Calculated properties

amorphous Ga-Zn oxide (Ga:Zn = 5:1), O atom (bonded to 3 Ga; 2.39 Å from the defect) at an O vacancy holding two H (charge 0; as two H on metals; the missing O was bonded to 3 Ga; nearest metals Ga at 1.7 Å, Ga at 1.9 Å, Ga at 2.1 Å, Zn at 2.9 Å and Ga at 3.0 Å) by LAK on r2SCAN geometries (remark: such values missed their lab check; a learned potential made the glass) => C_Q(¹⁷O) 4.22 MHz
gaseous Ni(CO)2(NMe3), name: dicarbonyl(trimethylamine)nickel by G0W0@ωB97X-D3(BJ)//ωB97X-D3(BJ) (remark: not checked against measurements) => IE of occupied level 19, numbered from the top with degenerate levels merged 29.5 eV, IE of occupied level 20, numbered from the top with degenerate levels merged 33.7 eV
amorphous In-Zn-O with In:Zn = 2:1, O atom (of a hydroxyl; neighbours Zn at 2.04 Å (which has 4 O), In at 2.21 Å (6 O), In at 2.27 Å (5 O); H at 0.981 Å; 0.98 Å from the defect) at interstitial H (charge +1; as a hydroxyl; nearest metals Zn at 2.4 Å, Zn at 2.5 Å, In at 2.6 Å, In at 2.7 Å and In at 2.9 Å) by LAK with a full core hole on r2SCAN geometries (remark: such values missed their lab check; a learned potential made the glass) => chemical shift of the O K absorption edge onset vs. the same atom with the defect absent 2.40 eV, shift of the intensity-weighted mean energy of the O K-edge absorption vs. the same atom with the defect absent 0.99 eV
reduced-density amorphous InGaZnO4 (ρ = 5.53 g cm⁻³), Zn atom (bonded to 5 O; 2.53 Å from the defect) at interstitial H (charge +1; as a hydroxyl; nearest metals Ga at 2.3 Å, Zn at 2.4 Å, Zn at 2.5 Å, Zn at 2.5 Å and Ga at 2.9 Å) by LAK on r2SCAN geometries (remark: such values missed their lab check; a learned potential made the glass) => ⁶⁷Zn quadrupolar coupling constant C_Q -21.4 MHz
baddeleyite (zirconium oxide), magnesium–carbon defect pair (Mg_Zr–C_O), charge state 0, S = 1, O site with 3 Zr neighbors at 2.09 Å on average, approximate C1 symmetry by PBEsol on HSE06 geometries (remark: such values missed their lab check; not corrected for spin contamination; values under 150 MHz may be the supercell's) => spin-spin contribution to the zero-field splitting D 12701 MHz, absolute value of the rhombic ZFS parameter E (spin-spin part) 113 MHz
In on P's site near the interface of Al2O3 on In-terminated InP(001), 7.8 Å into the InP from interface 2, the lower cation-terminated (001) face of InP against Al2O3, at a site bonded to 4 In by HSE06 (remark: one site in one model; includes a wider rearrangement of the stack; its depth differs with its charge; this method missed its lab check) => effective correlation energy U_eff at charge state +3 -0.18 eV
gaseous HfCl3(NMe2), name: trichloro(dimethylamido)hafnium by binary-encounter-Bethe (BEB) theory on G0W0 levels//ωB97X-D3(BJ) (remark: not checked against measurements) => total ionisation cross section σ_ion for 70 eV electrons 22.5 Å², total ionisation cross section σ_ion for 100 eV electrons 21.7 Å², total ionisation cross section σ_ion for 200 eV electrons 16.9 Å², total ionisation cross section σ_ion for 500 eV electrons 9.79 Å², total ionisation cross section σ_ion for 1000 eV electrons 5.90 Å²
ordered Ga0.5Al0.5Sb in P-4m2, tetragonal, substitutional phosphorus impurity at the antimony site (P_Sb), ordered alloy by r2SCAN+rVV10 => phosphorus Bader net charge at a total defect charge of 0 -1.53 e
alpha-quartz silicon dioxide, tin–gallium defect pair (Sn_Si–Ga_Si), charge 0, spin 1/2, about C1 symmetry, nucleus: O with 1 Ga at 1.98 Å and 1 Sn at 2.00 Å, with the most spin by HSE06 => spin-up minus spin-down p occupation in the atom's PAW sphere 0.711 electrons
CO2 adsorption on GaN(0001) covered by OH on 0.75 and H2O on 0.25 of the top Ga atoms, coverage 0.95 per nm², reacted: CHO3 (with OH from the surface, on Ga) by RPBE-D3//r2SCAN+rVV10 (remark: not checked against measurements; the slab has an unscreened polarization field; the surface is metastable, as it has a lower form; other products may be lower) => reactive adsorption energy from the gas (negative if exothermic) -0.02 eV
β-Si3N4(0001) with surface densities of 6.0 nm⁻² for NH2 and 6.0 nm⁻² for NH, band of the Si-N stretch of NH2 bonded to Si (mixed with the motion of the slab's own bonds; 2 modes per cell) at the reacting site after the step N-H* + RuCp2 → N-Ru(C5H5)* + CpH, cell covering 1.5 square nanometres by HSE06-D3(BJ) (remark: such values missed their lab check in r2SCAN+rVV10; the product may have lower forms) => intensity-weighted band centre (harmonic) 877 cm-1
monoclinic hafnium dioxide, tin–silicon defect pair (Sn_Hf–Si_Hf), charge +1, spin 1/2, about C1 symmetry, nucleus: Hf with 7 O at 2.04 to 2.21 Å, 2.18 Å from the atom with the most spin by HSE06 (remark: the isotropic part lacks core polarization) => smallest-magnitude principal value of the ¹⁷⁷Hf hyperfine tensor -17.7 MHz, intermediate-magnitude principal value of the ¹⁷⁷Hf hyperfine tensor -18.2 MHz, ¹⁷⁷Hf A-tensor eigenvalue of largest magnitude -20.9 MHz
zinc-blende SiGe in F-43m, Ga on Si's site next to interstitial H, an ordered alloy, net spin 1 μB at charge -1 and 0 μB at charge -2, in a metastable form at charge -1 by r²SCAN (remark: one charge is never the lowest (negative U); the pair isn't bound at some charges; depends on the cell's size; such barriers missed their lab check, and real ones can be far lower) => ΔE_b for electron capture, q = -1 (classical, from potential energy curves along the configuration coordinate) 0.32 eV, activation barrier for capture of an electron at charge -1, Marcus model 0.61 eV, Marcus activation energy for hole capture by the defect in charge state -2 0.21 eV
the gas-phase ion-pair formation e⁻ + GeCl4(NH3) → GeCl4⁻ + NH3⁺ + e⁻ by CCSD(T)//ωB97X-D3(BJ) (remark: not checked against measurements) => thermodynamic threshold (T = 0 K) 8.49 eV
a-In–Ga–Zn–O with cation ratio In:Ga:Zn = 5:1:3, In atom (bonded to 6 O; 3.02 Å from the defect) at interstitial H (charge +1; as a hydroxyl; nearest metals Zn at 2.6 Å, In at 2.6 Å, In at 2.7 Å, In at 2.7 Å and In at 2.8 Å) by HSE06 on r2SCAN geometries (remark: such values missed their lab check, which had only other elements; a learned potential made the glass) => nuclear quadrupole interaction constant C_Q(¹¹⁵In) 147 MHz
ordered AlSb0.125As0.875 in F-43m, cubic, interstitial silicon atom (Si_i), ordered phase of the alloy, optimal growth conditions for incorporation, Si chemical potential 0 eV relative to its elemental reference by r2SCAN with HSE06 band edges (remark: a lower state may be missing; not checked against measurements) => E_f(q = +2, E_F = E_VBM) 1.85 eV, E_f(q = +1, E_F = E_VBM) 2.95 eV, E_f(q = 0, E_F = E_VBM) 4.14 eV, E_f(q = -1, E_F = E_VBM) 5.84 eV, E_f(q = -2, E_F = E_VBM) 7.66 eV, formation energy with the Fermi level at midgap 3.50 eV